bare Co(0001), C atom (in C2H5; bonded to 3 H and C) of reacted GaEt3 (split into C4H10Ga (on Co) and C2H5 (on Co)), coverage 1.19 per nm²
functional: RPBE ΔSCF on r²SCAN+rVV10 geometries
remark: not checked against measurements; other products may be lower
shift in carbon 1s binding energy from that of C bonded to 3 H and C in triethylgallium (TEG) vapor, once the pre-adsorption surface work function is added: -1.05 eV

the reaction Ru(C2H5)Cp(CO)2* → RuCp(CO)2* + C2H5* on Ru(10-11)
functional: rev-vdW-DF2
remark: this method missed its lab check; further bonds break past the saddle
activation energy (Ea) relative to the adsorbed reactant state: 0.69 eV
transition-state energy relative to the gas-phase reactant: -2.67 eV

Al-on-Ga substitutional defect near the amorphous Al₂O₃/amorphous InGa₃Zn₂O₈ heterointerface, 0.3 Å deep in the a-InGa₃Zn₂O₈ layer measured from interface 1, bonded to 4 O
functional: TASK
remark: one site in one model; shallow levels aren't counted
stable charge state q for any EF in the a-InGa₃Zn₂O₈ gap: 0.00 e

B-doped 4H-SiC (P6₃mc, 0.781% of Si sites substituted, 3.8×10²⁰ cm⁻³), periodic array of neutral dopants, site beside 4 C (hexagonal), at the undoped r2SCAN lattice, a competing form, moved to the site beside 4 C (quasi-cubic), site symmetry 3m
functional: DFT-r2SCAN
remark: not checked against measurements
energy with respect to the energetically favoured geometry of site symmetry 3m: 0.03 eV
interatomic distance from B averaged over its first nearest neighbors (1NN): 1.765 angstrom
smallest first-neighbour distance around boron: 1.743 angstrom
longest bond distance from B to its first coordination shell: 1.772 angstrom
displacement of the B atom from its ideal lattice site: 0.03 angstrom

gaseous MoCpMe2, name: (cyclopentadienyl)dimethylmolybdenum
functional: ωB97X-D3(BJ)
remark: a ground state's spin is unsure
length of the shortest bond between central Mo and ligand C: 2.151 angstrom
maximum centre-to-ligand Mo–C distance: 2.394 angstrom
angle between two Mo–C bonds: 92 deg
smallest angle at Mo between C and a Cp ring centroid: 134 deg
widest C-Mo-Cp bond angle: 135 deg

clean W(110), reaction [S]* + Mo(MeCp)(CO)2(NO) → [S]Mo(MeCp)(CO)(NO)* + CO (Mo(MeCp)(CO)2(NO) = dicarbonyl(methylcyclopentadienyl)(nitrosyl)molybdenum) at a full inhibitor layer of butanethiol (bound by BuSH → C4H9* + S* + ½ H2; 2.7 per nm²), supercell area of 1.48 nm²
functional: rev-vdW-DF2//r²SCAN+rVV10
remark: not checked against measurements
transition-state energy referenced to the reactants at infinite separation: 0.95 eV
activation barrier from the adsorbed state: 1.64 eV
reaction energy before product desorption, relative to the separated reactants: -1.08 eV
net reaction energy with reactants and products at infinite separation: 0.93 eV

InSb [F4̄3m, #216], [110] tensile deformation with full transverse and shear relaxation
functional: DFT-r2SCAN
small-strain Young's modulus: 60 GPa

CF₃C⁻ formation by electron attachment to gas-phase CF₃CO with loss of a neutral oxygen atom, parent molecule: trifluoroacetyl radical
functional: ωB97M-V//ωB97X-D3(BJ)
remark: not checked against measurements
thermodynamic threshold (T = 0 K): 5.50 eV